Computed values

When the scandium gallium aluminum carbide Sc<sub>2</sub>GaAlC in P4/mmm, tetragonal is calculated with r2SCAN, the modulus of rigidity (G) is 94.6 GPa, the Young's modulus of elasticity is 223 GPa, the Poisson's ratio ν is 0.18, the density ρ is 4.12 g/cc, the bulk modulus of elasticity is 116 GPa and the universal anisotropy is 0.16.

When KCd(NO<sub>2</sub>)<sub>3</sub> in R3, rhombohedral is calculated with r2SCAN, the modulus of rigidity (G) is 12.9 GPa, the Young's modulus of elasticity is 34.4 GPa, the Poisson's ratio ν is 0.34, the density ρ is 3.20 g/cc, the bulk modulus of elasticity is 35.2 GPa and the universal anisotropy is 1.7.

We ran r2SCAN on the hafnium zirconium manganese antimonide Hf<sub>3</sub>Zr<sub>3</sub>MnSb<sub>2</sub> in P-62m, hexagonal and found that its modulus of rigidity (G) is 64.9 GPa, its Young's modulus of elasticity is 164 GPa, its Poisson's ratio ν is 0.26, its density ρ is 9.55 g/cc, its bulk modulus of elasticity is 112 GPa and its universal anisotropy is 0.41.

When the magnesium zinc manganese oxide MgZn<sub>2</sub>Mn<sub>3</sub>O<sub>8</sub> in P1, triclinic is calculated with r2SCAN+U, the modulus of rigidity (G) is 65.8 GPa, the Young's modulus of elasticity is 172 GPa, the Poisson's ratio ν is 0.31, the density ρ is 5.11 g/cc, the bulk modulus of elasticity is 140 GPa and the universal anisotropy is 0.89.

We ran r2SCAN+U on CrV5(PO4)6 in P1 and found that its modulus of rigidity (G) is 51.9 GPa, its Young's modulus of elasticity is 141 GPa, its Poisson's ratio ν is 0.35, its density ρ is 3.42 g/cc, its bulk modulus of elasticity is 160 GPa and its universal anisotropy is 1.0.

We ran r2SCAN+rVV10 on Na2CeSb2Se6 in C2/m and found that its modulus of rigidity (G) is 18.8 GPa, its Young's modulus of elasticity is 47.0 GPa, its Poisson's ratio ν is 0.25, its density ρ is 4.92 g/cc, its bulk modulus of elasticity is 29.3 GPa and its universal anisotropy is 0.88.

When ZnIn5Te8 in C2 is calculated with r2SCAN+rVV10, the modulus of rigidity (G) is 8.1 GPa, the Young's modulus of elasticity is 21.6 GPa, the Poisson's ratio ν is 0.34, the density ρ is 5.64 g/cc, the bulk modulus of elasticity is 21.8 GPa and the universal anisotropy is 0.77.

When the La-Ag-Ga compound La<sub>4</sub>AgGa<sub>12</sub> in Im-3m, cubic is calculated with r2SCAN, the modulus of rigidity (G) is 45.6 GPa, the Young's modulus of elasticity is 113 GPa, the Poisson's ratio ν is 0.23, the density ρ is 6.94 g/cc, the bulk modulus of elasticity is 70.6 GPa and the universal anisotropy is 0.18.

We ran r2SCAN on the copper aluminum selenide Cu<sub>3</sub>Al<sub>2</sub>Se<sub>6</sub> in I-42d, tetragonal and found that its modulus of rigidity (G) is 16.3 GPa, its Young's modulus of elasticity is 43.7 GPa, its Poisson's ratio ν is 0.34, its density ρ is 4.88 g/cc, its bulk modulus of elasticity is 44.9 GPa and its universal anisotropy is 1.3.

We ran r2SCAN on BaBiSbO6 in P-31c and found that its modulus of rigidity (G) is 37.0 GPa, its Young's modulus of elasticity is 97.0 GPa, its Poisson's ratio ν is 0.31, its density ρ is 6.25 g/cc, its bulk modulus of elasticity is 78.0 GPa and its universal anisotropy is 1.2.

When Sc<sub>2</sub>SbSe in Pmmn, orthorhombic is calculated with r2SCAN, the modulus of rigidity (G) is 47.8 GPa, the Young's modulus of elasticity is 118 GPa, the Poisson's ratio ν is 0.24, the density ρ is 5.16 g/cc, the bulk modulus of elasticity is 74.6 GPa and the universal anisotropy is 0.31.

When the cesium rubidium telluride CsRbTe<sub>5</sub> in Cm, monoclinic is calculated with r2SCAN+rVV10, the modulus of rigidity (G) is 8.8 GPa, the Young's modulus of elasticity is 22.6 GPa, the Poisson's ratio ν is 0.28, the density ρ is 5.03 g/cc, the bulk modulus of elasticity is 16.9 GPa and the universal anisotropy is 1.8.

We ran r2SCAN on Ba<sub>3</sub>Sc<sub>2</sub>O<sub>5</sub>F<sub>2</sub> in I4/mmm, tetragonal and found that its modulus of rigidity (G) is 46.1 GPa, its Young's modulus of elasticity is 120 GPa, its Poisson's ratio ν is 0.30, its density ρ is 5.39 g/cc, its bulk modulus of elasticity is 98.4 GPa and its universal anisotropy is 0.58.

When the zirconium tin oxide Zr<sub>6</sub>Sn<sub>2</sub>O in P4/mnc, tetragonal is calculated with r2SCAN, the modulus of rigidity (G) is 25.5 GPa, the Young's modulus of elasticity is 71.7 GPa, the Poisson's ratio ν is 0.40, the density ρ is 7.36 g/cc, the bulk modulus of elasticity is 123 GPa and the universal anisotropy is 25.

When Ca<sub>2</sub>PBr in R-3m, rhombohedral is calculated with r2SCAN+rVV10, the modulus of rigidity (G) is 25.8 GPa, the Young's modulus of elasticity is 63.7 GPa, the Poisson's ratio ν is 0.23, the density ρ is 2.98 g/cc, the bulk modulus of elasticity is 39.5 GPa and the universal anisotropy is 0.14.

We ran r2SCAN on MnCoIrSn in F-43m and found that its modulus of rigidity (G) is 72.8 GPa, its Young's modulus of elasticity is 193 GPa, its Poisson's ratio ν is 0.33, its density ρ is 12 g/cc, its bulk modulus of elasticity is 184 GPa and its universal anisotropy is 1.5.

When the zirconium titanium hydride ZrTi<sub>2</sub>H<sub>4</sub> in Fd-3m, cubic is calculated with r2SCAN, the modulus of rigidity (G) is 73.8 GPa, the Young's modulus of elasticity is 188 GPa, the Poisson's ratio ν is 0.27, the density ρ is 4.73 g/cc, the bulk modulus of elasticity is 138 GPa and the universal anisotropy is 0.01.

When C<sub>10</sub>H<sub>8</sub>N<sub>2</sub>O in P-1, triclinic is calculated with r2SCAN+rVV10, the modulus of rigidity (G) is 4.4 GPa, the Young's modulus of elasticity is 11.7 GPa, the Poisson's ratio ν is 0.33, the density ρ is 1.39 g/cc, the bulk modulus of elasticity is 10.9 GPa and the universal anisotropy is 4.7.

When Y<sub>3</sub>CSb in Cmcm, orthorhombic is calculated with r2SCAN, the modulus of rigidity (G) is 51.4 GPa, the Young's modulus of elasticity is 127 GPa, the Poisson's ratio ν is 0.24, the density ρ is 5.62 g/cc, the bulk modulus of elasticity is 78.3 GPa and the universal anisotropy is 0.40.

We ran r2SCAN on the gallium chromium sulfide GaCr<sub>3</sub>S<sub>5</sub> in P1, triclinic and found that its modulus of rigidity (G) is 32.0 GPa, its Young's modulus of elasticity is 79.1 GPa, its Poisson's ratio ν is 0.23, its density ρ is 3.74 g/cc, its bulk modulus of elasticity is 47.8 GPa and its universal anisotropy is 0.58.

When the Nb-Rh-Zn compound NbRh<sub>3</sub>Zn<sub>2</sub> in Cmmm, orthorhombic is calculated with r2SCAN, the modulus of rigidity (G) is 71.7 GPa, the Young's modulus of elasticity is 193 GPa, the Poisson's ratio ν is 0.35, the density ρ is 10.4 g/cc, the bulk modulus of elasticity is 208 GPa and the universal anisotropy is 0.80.

We ran r2SCAN on the Ti-Fe-Cu compound Ti<sub>2</sub>FeCu in P4/mmm, tetragonal and found that its modulus of rigidity (G) is 54.5 GPa, its Young's modulus of elasticity is 144 GPa, its Poisson's ratio ν is 0.33, its density ρ is 6.43 g/cc, its bulk modulus of elasticity is 138 GPa and its universal anisotropy is 0.03.

When C<sub>9</sub>H<sub>16</sub>ClCuNO<sub>8</sub> in P-1, triclinic is calculated with r2SCAN+rVV10, the modulus of rigidity (G) is 7.2 GPa, the Young's modulus of elasticity is 19.5 GPa, the Poisson's ratio ν is 0.36, the density ρ is 1.78 g/cc, the bulk modulus of elasticity is 20.3 GPa and the universal anisotropy is 2.9.

When HfZrGe<sub>2</sub>Sb<sub>2</sub> in P4mm, tetragonal is calculated with r2SCAN, the modulus of rigidity (G) is 79.8 GPa, the Young's modulus of elasticity is 192 GPa, the Poisson's ratio ν is 0.20, the density ρ is 8.70 g/cc, the bulk modulus of elasticity is 107 GPa and the universal anisotropy is 0.14.

We ran r2SCAN on Y<sub>6</sub>Se<sub>5</sub>S in C2/m, monoclinic and found that its modulus of rigidity (G) is 42.0 GPa, its Young's modulus of elasticity is 107 GPa, its Poisson's ratio ν is 0.28, its density ρ is 5.64 g/cc, its bulk modulus of elasticity is 80.2 GPa and its universal anisotropy is 1.6.

We ran r2SCAN on NbRu2Zn in Fm-3m and found that its modulus of rigidity (G) is 87.9 GPa, its Young's modulus of elasticity is 235 GPa, its Poisson's ratio ν is 0.33, its density ρ is 10.3 g/cc, its bulk modulus of elasticity is 236 GPa and its universal anisotropy is 0.43.

We ran r2SCAN on the chromium titanium sulfide CrTi<sub>3</sub>S<sub>6</sub> in R-3, rhombohedral and found that its modulus of rigidity (G) is 54.6 GPa, its Young's modulus of elasticity is 128 GPa, its Poisson's ratio ν is 0.17, its density ρ is 3.64 g/cc, its bulk modulus of elasticity is 63.0 GPa and its universal anisotropy is 0.19.

We ran r2SCAN on MgPd7 in Fm-3m and found that its modulus of rigidity (G) is 49.2 GPa, its Young's modulus of elasticity is 134 GPa, its Poisson's ratio ν is 0.36, its density ρ is 10.6 g/cc, its bulk modulus of elasticity is 165 GPa and its universal anisotropy is 1.4.

When Fe<sub>6</sub>Ge<sub>2</sub>B in P-62m, hexagonal is calculated with r2SCAN, the modulus of rigidity (G) is 85.7 GPa, the Young's modulus of elasticity is 222 GPa, the Poisson's ratio ν is 0.30, the density ρ is 7.97 g/cc, the bulk modulus of elasticity is 181 GPa and the universal anisotropy is 0.25.

When low-temperature Ru<sub>2</sub>Ge<sub>3</sub> is calculated with r2SCAN, the modulus of rigidity (G) is 105 GPa, the Young's modulus of elasticity is 264 GPa, the Poisson's ratio ν is 0.26, the density ρ is 9.19 g/cc, the bulk modulus of elasticity is 185 GPa and the universal anisotropy is 0.06. In experiments on Ru2Ge3 (Pbcn), the density is 9.23 g/cm³ (orthorhombic).

When Ba2PtGe in R3m is calculated with r2SCAN+rVV10, the modulus of rigidity (G) is 6.6 GPa, the Young's modulus of elasticity is 17.8 GPa, the Poisson's ratio ν is 0.35, the density ρ is 5.90 g/cc, the bulk modulus of elasticity is 16.3 GPa and the universal anisotropy is 11.

When CrFeB3 in Cmcm is calculated with r2SCAN, the modulus of rigidity (G) is 195 GPa, the Young's modulus of elasticity is 463 GPa, the Poisson's ratio ν is 0.18, the density ρ is 5.94 g/cc, the bulk modulus of elasticity is 241 GPa and the universal anisotropy is 0.15.